Simulation summary

## non-crystalline HfO2 bearing 6.7 OH nm⁻², then with Cl in place of OH at 1.7 nm⁻², recoil ejection of Cl from the surface, Cl atom 2.32 Å below the topmost atom, with 2 Cl-Hf bonds to the surface, recoil along the outward surface normal, 1.19 nm² cell, 0 K
r2SCAN molecular dynamics results
remark: not checked against measurements; it probably comes clear as an ion, and the cost of making it neutral is counted; a learned potential made the glass
estimated asymptotic outward kinetic energy of Cl for an initial recoil energy of 6.859 eV: 0.11 eV

## single Co adatom on the Ta(110) surface whose outermost layer is one-quarter W
transition-state theory on PBEsol with r2SCAN+rVV10's prefactor results
remark: not checked against measurements; functionals disagree on its spin; the added element's arrangement is assumed
single-path hopping rate in the most favorable direction at 25 °C: 0.0058 s⁻¹
single-path hopping rate in the most favorable direction at 100 °C: 5.3 s⁻¹
single-path hopping rate in the most favorable direction at 250 °C: 12000 s⁻¹
single-path hopping rate in the most favorable direction at 400 °C: 910000 s⁻¹

## gas-phase Rh(hfac)(CO)2 + HI ⟶ RhI(CO)2 + Hhfac, Hhfac: hexafluoroacetylacetone (enol), hfac: hexafluoroacetylacetonate
PBE0-D3(BJ)//ωB97X-D3(BJ) results
remark: the same calculation in ωB97M-V missed its lab check on activation energies
enthalpy of activation at 298 K (singlet pathway, from separated reactants): 57.1 kJ mol⁻¹

## W(110)-(2×1)-O surface (0.5 ML, threefold hollow sites), reaction ZnEt2 → ZnEt* + Et* (dissociative adsorption), 1.13 nm² simulation cell
rev-vdW-DF2//r2SCAN+rVV10 results
remark: not checked against measurements
precursor-state adsorption energy before reaction (negative = bound): -0.98 eV
energy of the product relative to the separated reactants: -1.79 eV

## thermal ALD of RuAl on Al/Ru-terminated RuAl(110) from RuCp2, then AlH(CH3)2, doses: 10 Pa for 2 s then 100 Pa for 10 s, with 5 s purges
a mean-field microkinetic model on r2SCAN+rVV10//rev-vdW-DF2 (worse than guessing on published processes) results
remark: this model missed its lab check; the model has no sink for the precursor's carbon, so any that stays limits growth; the slab's lower magnetic state isn't used; no growth of RuAl, with solid C favoured; that may be false, as this functional puts deposition too far uphill
net growth per cycle (GPC) of Al at 100 °C: 0.00 atoms/nm²
net growth per cycle (GPC) of Ru at 100 °C: 0.00 atoms/nm²
net growth per cycle (GPC) of Al at 200 °C: 0.0051 atoms/nm²
net growth per cycle (GPC) of Ru at 200 °C: 0.00 atoms/nm²
net growth per cycle (GPC) of Al at 300 °C: 0.0098 atoms/nm²
net growth per cycle (GPC) of Ru at 300 °C: 0.00 atoms/nm²

## Si(100)-(2×1), with one Cl on each dimer atom, etch step (*Ge)2(*SiCl)SiCl + Cl(g) → (*Ge)(*SiCl)SiCl2 + *Ge• (Cl• breaking the Si-Ge back bond, from the Si side; Ge in place of two of the site's Si neighbours), 1.18 nm² cell
HSE06-D3(BJ)//r2SCAN+rVV10 results
remark: this method missed its lab check on barriers; semilocal DFT tends to lower or remove radicals' barriers; the saddle covers only part of the step; the saddle may be that of another motion
activation energy from the adsorbed state: 0.06 eV
overall activation barrier (maximum energy increase from any state to a subsequent one): 0.06 eV

## indium zinc oxide (amorphous, 1 In per 2 Zn), O atom (bonded to 2 In and 2 Zn; 3.90 Å from the defect) at interstitial H (charge -1; as a hydroxyl; nearest metals Zn at 2.3 Å, Zn at 2.5 Å, In at 2.6 Å, In at 2.6 Å and In at 2.8 Å)
r2SCAN meta-GGA results
remark: not checked against measurements; a learned potential made the glass; it may ionize in a larger cell; metals trap two of the electrons, and in HSE06 such forms are almost never as stable as charge +1; includes a lasting rearrangement of the glass; without the cell's charged background, about 0.2 eV higher per unit of positive charge; with the core hole its sign may differ
initial-state O 1s core-level shift (CLS) from the mean O binding energy in the defect-free film: -0.21 eV
initial-state contribution to the O 1s binding energy shift, referenced to the same atom with no defect present: -0.12 eV

## Mo (space group Im-3m), ordered alloy formed by replacing 1 out of every 16 Mo atoms with Ir, charge-neutral Mo15Ir cell with Pm-3m symmetry, uniaxial tensile loading along [100], all other stress components relaxed to zero
r2SCAN meta-GGA results
relative change in volume ΔV/V_0 under 12.5% tensile strain: 4.4 %
relative change in volume ΔV/V_0 under 13.8% tensile strain: 4.4 %
relative change in volume ΔV/V_0 under 15% tensile strain: 4.3 %

## SiMe3(NMe2) adsorbed on fluorinated anatase TiO2(001), with 4.7 terminal F per nm², associative (non-dissociative) adsorption at 0.78 nm⁻²
rev-vdW-DF2//r2SCAN+rVV10 results
remark: not checked against measurements; the real surface's reconstruction is left out
adsorption energy, negative when adsorption is favourable: -1.01 eV

## layered hexagonal (held flat) AlN with O on 6.25% of the anion sites and compensating vacancies on 2.08% of the cation sites, clamped to the wurtzite phase's (0001) plane at +3% biaxial strain, Al47N45O3 cell
r2SCAN+rVV10 results
effective CN of Al: 4.2
mean bond length of aluminum atoms: 1.892 Å
effective CN of N: 4.2
mean bond length of nitrogen atoms: 1.894 Å
effective CN of O: 3.0
mean bond length of oxygen atoms: 1.849 Å

## amorphous Ir45Ta55 with one Ta atom replaced by Ti, unweighted average over sites
PBEsol on r2SCAN geometries results
remark: not checked against measurements; a learned potential made the glass; only 2 sites gave a value; sites were chosen for an easy hop of the host's atom
binding energy of the solute–V_Ta pair at neighbouring sites (positive = bound): -0.06 eV
barrier to jump into a neighbouring Ta vacancy: 0.25 eV

## wurtzite GaN (space group P63mc), Ca on Ga's site next to Ge on Ga's site, charge +1, spin 1/2, about C1 symmetry, nucleus: N with 3 Ga at 1.96 to 1.98 Å and 1 Ca at 2.25 Å, with the most spin
HSE06 hybrid DFT results
local p-channel spin population (PAW-sphere projection): 0.507 electrons